We ran DD-PBE0 on HSE06 geometries on a substitutional Zn impurity paired with an interstitial Na atom in Si (charge 0, spin 1/2, about Cs symmetry, nucleus: Si with 4 Si at 2.35 to 2.36 Å, 6.05 Å from the atom with the most spin) (remark: probably depends on the cell's size; the isotropic part lacks core polarization) and found that its isotropic HFCC of ²⁹Si is -5.13 MHz and its axial component b of the ²⁹Si hyperfine tensor (A∥ = a + 2b) is -3.53 MHz.
We ran DD-PBE0 on HSE06 geometries on F replacing C paired with P replacing C in 4H-SiC [P6_3mc] (4H polytype, charge +1, spin 1/2, on the quasi-cubic site of C and the quasi-cubic site of C, about C1 symmetry, nucleus: Si with 2 C at 1.86 to 1.89 Å, 1 P at 2.24 Å and 1 Si at 2.48 Å, 3.19 Å from the atom with the most spin) (remark: rough, as it's sensitive to the k-mesh; the isotropic part lacks core polarization) and found that its isotropic HFCC of ²⁹Si is -4.74 MHz and its axial component b of the ²⁹Si hyperfine tensor (A∥ = a + 2b) is -6.36 MHz.